DFT results

formula, symmetry, case, method, E_strained − E_unstrained [meV/atom], average in-plane stress (tensile positive) [GPa]
Al5 C3 N1, P63mc, "biaxially strained by +2% in the (0001) plane, cell otherwise fixed", PET-MAD-S 1.6+D3(BJ) (machine-learned potential), 11.46, 7.939